{"formula": "amorphous SiO2 film surface with an areal OH density of 4.1/nm²", "case": "bis(cyclopentadienyl)ruthenium adsorbed on a full inhibitor layer of bis(dimethylamino)dimethylsilane (bound by SiMe2(NMe2)2 + H* → SiC4H12N* + C2H7N; 2.1 per nm²), less one molecule per cell,, 1.45 nm² of surface per supercell", "xc": "r2SCAN+rVV10", "remark": "one patch of a glass that a learned potential made; the reference layer relaxed to a lower form; the slab has a lower form", "shortest distance from the molecule's H to the surface's O [angstrom]": 2.36, "height of the precursor Ru atom above the topmost heavy atom of the undisturbed layer [angstrom]": -0.3, "adsorbate net charge from Bader analysis [e]": 0.01}